DFT results

Formula	System	Functional	Remark	ΔH‡(298 K) relative to separated reactants on the singlet surface [kJ/mol]
the gas-phase reaction MoCp2 + SiF(OH)(OSiH3)2 → MoH(OSiF(OSiH3)2)Cp2	second reactant: a molecular model of a silanol beside a fluoride; surface modeled: silica	PW6B95-D3(BJ)//ωB97X-D3(BJ)	not checked against measurements	4.2
gas-phase reaction SiH(CH3)(OH)2 + H2O → SiH(OH)3 + CH4	-	r2SCAN-D4//ωB97X-D3(BJ)	the same calculation in ωB97M-V missed its lab check on activation energies	132.8
gas-phase reaction Ta(NH2)2F3 + NH3 → Ta(NH2)3F2 + HF	-	ωB97M-V//ωB97X-D3(BJ)	this method missed its lab check on activation energies; the saddle lies below the separated products	58.8
gas-phase reaction Al(CH3)3 + HOSiH2OSiH2OH → Al(OSiH2OSiH2OH)(CH3)2 + CH4	path: direct proton transfer from the second OH; second reactant: a molecular model of a pair of neighbouring silanols; surface modeled: silica	r2SCAN-D4//ωB97X-D3(BJ)	not checked against measurements	-49.0